Computed values

- BN (P-6m2, no. 187), atomically thin sheet, 5 layers: rev-vdW-DF2 cleavage energy E_cl 0.39 J/m^2
- YSe (I4/mmm, no. 139), under -2% of biaxial strain in the (001) plane: DFT-LDA near-Fermi-level density of states (DOS, window half-width ≈ 0.4 eV) 0.469 states/eV per atom
- MoSe2, Fe substituting for Mo in a sheet, 8.33% Fe: DFT (PBE) WF 4.59 eV
- CoMnLi2As2 (P-4m2, no. 115), (001) facet, 18.7 Å film: MACE-MPA-0 (machine-learned potential) surface energy per unit area 0.32 J/m^2
- Pt3Cs2S2Se2 (Fmm2, no. 42), (110) facet, 11.2 Å film: DFT (PBE) WF 3.89 eV
- VTi2HfO8 (Pm, no. 6), point defect v_O[0] (site 8 of 8), 24-atom cell: DFT (r2SCAN) total magnetization of the cell 2 μ_B, largest atomic spin magnetic moment 0.975 μ_B
- FeTaP (Pnma, no. 62), (010) facet, 7.1 Å film: DFT (PBEsol) WF 4.67 eV
- Mn2Pd3Ni3 (P-4m2), Cu substituting for Mn (next to 4 Ni and 8 Pd), 1 in 8: DFT (PBE) substitutional energy 0.64 eV
- Ni2CoSi6 (I4/mmm, no. 139), (100) facet, 7.6 Å film: DFT (PBEsol) WF 4.96 eV
- GeSi5 (P3m1, no. 156), (11-20) facet, 7.8 Å film, hydrogen-capped: optB88-vdW VBM depth below vacuum 4.93 eV
- ZrHfO4 (Pc, no. 7), (010) facet, 5.0 Å film: HSE06@PBE computed electronic band gap 5.19 eV
- Pd6Ge2Si (P-6, no. 174): PBE+rVV10L near-Fermi-level density of states (DOS, window half-width ≈ 0.4 eV) 0.228 states/eV per atom
- Cd4SSe3 (Cm, no. 8), (010) facet, 10.6 Å film: hybrid DFT (HSE06) computed electronic band gap 2.42 eV
- CoPd (Fd-3m): DFT (PBE) magnetization M 1.08 μB/atom [experiment: CoPd (phase not stated): saturation moment per atom = 1.16 μB]
- KRbGeF6 (P3m1, no. 156): DFT (PBE) average volume per atom 16.3 Å³ per atom
- AlInGa4As6 (Cm), (010) surface, 12.2 Å film: DFT-LDA electron affinity χ 4.28 eV